Computed values

HSE06 ΔSCF on r²SCAN geometries gives Al at the Si position in beta-Si3N4 (charge -1, atom: N with 2 Si at 1.69 Å and 1 Al at 1.83 Å, 1.8 Å from the defect) (remark: such values missed their lab check) a N 1s binding energy shift with respect to the corresponding site in the pristine bulk of -1.39 eV and a N 1s binding energy minus its site-averaged value in the defect-free lattice of -1.29 eV.
PBEsol ΔSCF on r²SCAN+rVV10 geometries predicts that an N atom (in a molecule with no bond to the surface; bonded to 3 H; accepting an H bond from O, donating an H bond to O) of intact adsorbed NH3 on α-cristobalite SiO2(101) with 4.9 single silanols per nm² (coverage 0.61 per nm²) (remark: not checked against measurements) has a N 1s core-level shift with respect to N bound to 3 H atoms in gaseous NH3 of 0.28 eV.
r²SCAN ΔSCF on HSE06 geometries predicts that an N atom (bonded to 3 Si at 1.71 to 1.78 Å; 1.8 Å from the defect's centre; 0.6 Å into the amorphous Si3N4 from the interface) at a Si dangling bond (backed by three N) (charge 0; spin moment 1 μB; 2.3 Å into the amorphous Si3N4 from the interface) in a stack of SiO2/Si3N4 (model 2) (remark: atoms' shifts narrowly missed their lab check; one small model of the interface; the mean of any spin-split line) has a N 1s core-level shift relative to the same atom in the defect-free structure of -0.09 eV.
r²SCAN ΔSCF on r²SCAN+rVV10 geometries predicts that an N atom (in C8H25MoN4; bonded to H, 2 C and Mo) of reacted Mo(NMe2)4 (turned into C8H25MoN4 (with H from the slab, on Ru)) on H/Ru(0001) (1 ML, fcc hollow) (surface coverage 0.99 nm⁻²) (remark: not checked against measurements; other products may be lower) has a core-level N 1s binding-energy shift (relative to N bonded to 2 C and Mo in gaseous Mo(NMe2)4, after adding the adsorbate-free surface's work function) of 1.52 eV, an initial-state part of the N 1s shift (relative to N bonded to 2 C and Mo in gaseous Mo(NMe2)4, after adding the adsorbate-free surface's work function) of 2.69 eV and a final-state (screening) part of the N 1s shift (relative to N bonded to 2 C and Mo in gaseous Mo(NMe2)4, after adding the adsorbate-free surface's work function) of -1.17 eV.
r²SCAN ΔSCF on HSE06 geometries gives an N atom (bonded to 2 Al at 1.90 to 1.91 Å and 2 Ga at 1.95 to 1.97 Å; 6.0 Å into the Al0.25Ga0.75N from the interface at the N face (000-1) of Al0.25Ga0.75N) in a stack of polar-oriented Al0.25Ga0.75N with Si3N4 overlayers (remark: atoms' shifts narrowly missed their lab check; one small model of the interface) a N 1s binding energy shift relative to the average inside the Al0.25Ga0.75N layer of -0.08 eV.
r²SCAN ΔSCF on HSE06 geometries predicts that an N atom (bonded to 1 Al at 1.91 Å and 3 Ga at 1.95 to 1.96 Å; 3.9 Å from the defect's centre; 3.5 Å into the Al0.25Ga0.75N from the interface at the Ga face (0001) of GaN) at interstitial H (charge -1; 2.3 Å into the Al0.25Ga0.75N from the interface at the Ga face (0001) of GaN) in a stack of pseudomorphic Al0.25Ga0.75N on GaN(0001) (remark: atoms' shifts narrowly missed their lab check; one small model of the interface; the alloy is an ordered stand-in; includes this model's interface dipole) has a N 1s XPS chemical shift relative to the average binding energy inside defect-free GaN of -0.35 eV.
PBEsol ΔSCF on r²SCAN+rVV10 geometries predicts that an N atom (in C8H20HfN2; bonded to 2 C and Hf) of the adsorbed product of the step O-H* + O-Hf(NEt2)3* → (O)2Hf(NEt2)2* + HNEt2 (earlier: Hf(NEt2)4 binds at O-H and loses NEt2 as HNEt2) on (-111)-oriented monoclinic HfO2 after surface hydroxylation (2.3 × 10¹⁴ terminal and 2.3 × 10¹⁴ bridging OH groups/cm²) (surface coverage 0.76 nm⁻²) (remark: not checked against measurements; the product may have lower forms) has a core-level N 1s binding-energy shift (relative to N bonded to 2 C and Hf in gaseous Hf(NEt2)4) of -0.11 eV.
PBEsol ΔSCF on r²SCAN+rVV10 geometries gives an N atom (bonded to 3 Si, and to Zn of the surface) of intact adsorbed trisilylamine on bare a-InGaZnO4 (surface coverage 0.86 nm⁻²) (remark: not checked against measurements; one small patch, and a learned potential made the glass; at best metastable, as a reacted form is lower) a N 1s core-level shift with respect to N bound to 3 Si atoms in gaseous SiH3(NSi2H6) of -0.34 eV.